[GGA-PBEsol] wurtzite Al0.75Sc0.25N with compensating vacancies on 4.17% of the cation sites and compensating vacancies on 4.17% of the N sites, stress-free, one quasi-random Al34Sc12N46 cell (remark: the same calculation in HSE06 missed its lab check): calculated energy band gap (counting any defect levels) = 1.74 eV
[HSE06 on r2SCAN+rVV10 geometries] 180° domain boundary on (11-20) in wurtzite GaN, armchair IDB, ε11 = ε22 = +4% (3 = polar axis) (remark: not checked against measurements; small changes of the gap are unreliable): calculated energy band gap (of a single domain, on the supercell's k-mesh) = 2.65 eV, calculated energy band gap (with the walls, on the supercell's k-mesh) = 2.63 eV, E_VBM − E_VBM(single domain) = 0.03 eV, conduction band edge relative to a single domain's = 0.01 eV
[HSE06 on r2SCAN+rVV10 geometries] α-PbO2-type (TiO2)_8 cell with 3 Ti → Sn, one special quasirandom structure, stress-free, space group P1 (remark: not checked against measurements; the α-PbO2-type cell's phonons weren't tested): calculated energy band gap = 4.38 eV
[HSE06 on r2SCAN+rVV10 geometries] polar orthorhombic (Pca21) HfO2 with La on 6.25% of the cation sites and compensating vacancies on 1.56% of the O sites, (001) film at +2% biaxial strain, one quasi-random Hf30La2O63 cell (remark: not checked against measurements): calculated energy band gap (counting any defect levels) = 5.01 eV
[HSE06 on r2SCAN+rVV10 geometries] cerium-doped ZrO2, monoclinic P21/c polymorph, 6.25% cation-site doping, zero external stress, random alloy modelled by one Zr30Ce2O64 SQS (remark: not checked against measurements): calculated energy band gap (counting any defect levels) = 4.09 eV
[HSE06 on r2SCAN+rVV10 geometries] GaN in the flat-layer P6_3/mmc-type hexagonal structure (planarity imposed), with Ca on 16.7% and Ta on 8.33% of cation sites, zero external stress, random alloy modelled by one Ga36Ca8Ta4N48 SQS (remark: this method missed its lab check): calculated energy band gap (counting any defect levels) = 2.34 eV
[DFT-LDA] Mg/Hf co-substituted wurtzite AlN with cation-site fractions of 8.33% Mg and 8.33% Hf, (0001) film, εxx = εyy = +2%, single SQS cell (Al40Mg4Hf4N48) (remark: the same calculation in HSE06 missed its lab check): calculated energy band gap (counting any defect levels) = 2.63 eV
[HSE06 on r2SCAN+rVV10 geometries] La–Ge co-doped polar o-phase Hf0.5Zr0.5O2 (Pca2_1) with La on 6.25% and Ge on 3.12% of cation sites, compensated by vacancies on 1.56% of O sites, no applied stress, one quasirandom Zr15Hf14La2GeO63 supercell, single-domain homogeneous reversal by way of the T phase (P4_2/nmc) (remark: includes an atom's hop to another site): calculated energy band gap (at the transition state) = 5.20 eV
[HSE06 on r2SCAN+rVV10 geometries] polar Pca2₁ ZrO2 containing Ba on 9.38% of cation sites together with compensating O-site vacancies on 4.69% of O sites, zero stress, one Zr29Ba3O61 SQS supercell, best unconstrained minimum-energy path found for switching 32 f.u. (remark: the polar phase is strongly distorted; the saddle is unconfirmed): calculated energy band gap (at the transition state) = 5.10 eV
[HSE06 on r2SCAN+rVV10 geometries] layered hexagonal polymorph of Al0.75Sc0.25N (kept unbuckled) with beryllium on 12.5% of the metal sites and 4.17% of the nitrogen sites vacant for charge balance, zero external stress, random alloy modelled by one Al30Sc12Be6N46 SQS (remark: this method missed its lab check): calculated energy band gap (counting any defect levels) = 2.55 eV
[HSE06 on r2SCAN+rVV10 geometries] wurtzite GaN with B on 16.7% of the cation sites, (0001) film at +2% biaxial strain, one quasi-random Ga40B8N48 cell (remark: this method missed its lab check): calculated energy band gap (counting any defect levels) = 3.07 eV
[HSE06 on r2SCAN+rVV10 geometries] B-doped zinc-blende Ga0.75Sc0.25N (2.08% of cations replaced), zero external stress, random alloy modelled by one Ga35Sc12BN48 SQS (remark: this method missed its lab check): calculated energy band gap (counting any defect levels) = 3.66 eV
[HSE06 on r2SCAN+rVV10 geometries] polar Pca2₁ Hf0.5Zr0.5O2 containing Ca on 6.25% of cation sites together with compensating O-site vacancies on 3.12% of O sites, zero external stress, random alloy modelled by one Hf15Zr15Ca2O62 SQS (remark: not checked against measurements): calculated energy band gap (counting any defect levels) = 5.09 eV
[DD-PBE0 on r2SCAN+rVV10 geometries] Hf-doped SrTiO3 perovskite (1 Hf replacing Ti per 4 f.u.), biaxially strained (001) film, ε = -2%, space group P4 (remark: not checked against measurements; for one orientation of the dopants): calculated energy band gap = 3.76 eV
[DD-PBE0 on r2SCAN+rVV10 geometries] perovskite CaTiO3:La,Al (3 La_Ca + 3 Al_Ti per 8 f.u.), one special quasirandom structure, stress-free, space group P1 (remark: not checked against measurements): calculated energy band gap = 3.82 eV
[HSE06 on r2SCAN+rVV10 geometries] vacancy-compensated Sc-doped Hf0.5Zr0.5O2 in the antipolar Pbca structure, 6.25% Sc on cation sites, 1.56% V_O on O sites, epitaxially strained to the (111) plane of the polar phase at +1% biaxial strain, in its own lowest-energy orientation, single Hf15Zr15Sc2O63 SQS (remark: not checked against measurements): calculated energy band gap (counting any defect levels) = 5.17 eV
[HSE06 on r2SCAN+rVV10 geometries] antipolar orthorhombic Pbca ZrO2 with a titanium cation fraction of 25%, zero external stress, random alloy modelled by one Zr24Ti8O64 SQS (remark: not checked against measurements): calculated energy band gap (counting any defect levels) = 4.22 eV
[HSE06 on r2SCAN+rVV10 geometries] polar orthorhombic (Pca21) Hf0.5Zr0.5O2 with Ca on 3.12% of the cation sites and compensating vacancies on 1.56% of the O sites, (111) film at +2% biaxial strain, one quasi-random Zr16Hf15CaO63 cell (remark: not checked against measurements): calculated energy band gap (counting any defect levels) = 5.10 eV
[DFT-LDA] tetragonal (P42/nmc) ZrO2 with Sc on 6.25% of the cation sites and compensating vacancies on 1.56% of the O sites, clamped to the polar phase's (111) plane at -3% biaxial strain, in its own lowest orientation, one quasi-random Zr30Sc2O63 cell (remark: not checked against measurements; the tetragonal cell is distorted, and is tetragonal only on average): calculated energy band gap (counting any defect levels) = 3.94 eV
[HSE06 on r2SCAN+rVV10 geometries] perovskite SrTiO3 with 1 Hf for Ti in 4 formula units, (111) film clamped to the lattice of SrRuO3, space group P1 (remark: not checked against measurements; for one orientation of the dopants): calculated energy band gap = 3.63 eV
[r2SCAN+rVV10] t-phase Hf0.5Zr0.5O2 (P42/nmc) with 6.25% Ba (cation-site basis) and 3.12% compensating O vacancies (O-site basis), zero external stress, random alloy modelled by one Hf15Zr15Ba2O62 SQS (remark: not checked against measurements; the tetragonal cell is distorted, and is tetragonal only on average): calculated energy band gap (counting any defect levels) = 4.38 eV
[HSE06 on r2SCAN+rVV10 geometries] rutile-type TiO2–SnO2 superlattice with (001) interfaces, 7 and 1 cation planes in turn, stress-free, space group Pmna (remark: not checked against measurements): calculated energy band gap = 3.48 eV
[DD-PBE0 on r2SCAN+rVV10 geometries] Ga-doped rutile TiO2 with 2 Ga replacing Ti and 1 O vacancy per 8 formula units, minimum-energy configuration among those examined, symmetry P1, at zero applied stress (remark: not checked against measurements): calculated energy band gap = 3.54 eV
[GGA-PBEsol] monoclinic (P21/c) ZrO2 with Ge on 12.5% of the cation sites, with the dopants filling adjacent cation planes in turn, normal to the polar phase's b axis, stress-free, Zr28Ge4O64 cell (remark: not checked against measurements; the monoclinic phase is strongly distorted): calculated energy band gap (counting any defect levels) = 3.61 eV